Gd2Sn2O7 in Fd-3m by r2SCAN+U, at the ground state's structure → estimated EC − E_5d(Ce³⁺) -0.65 eV